Compound	Space group	Theory	Shear modulus [GPa]	Young modulus [GPa]	Poisson coefficient	Density ρ [g/cm³]	B [GPa]	Universal anisotropy factor A_U
CaPdGa2Al	Imm2	r2SCAN	33.5	88.1	0.31	5.43	78.0	0.33
Y4SiAsS2	P2/m	r2SCAN	56.1	137	0.22	4.67	81.8	0.44
Al(SO4)F	C2/c	r2SCAN	52.3	132	0.26	3.08	90.2	1.3
La2SnO5	Pbam	r2SCAN	69.2	181	0.31	7.26	156	0.31
MoNi6Au	P4/mmm	r2SCAN	93.2	245	0.32	11.3	222	0.53
PdSbTe4	P2/m	r2SCAN+rVV10	16.9	45.6	0.35	7.37	47.3	3.7
Y5PdTe4	I4/m	r2SCAN+rVV10	30.7	78.7	0.28	6.22	60.0	1.2
La2Cu3Si3	Amm2	r2SCAN	61.0	152	0.25	6.14	100	0.12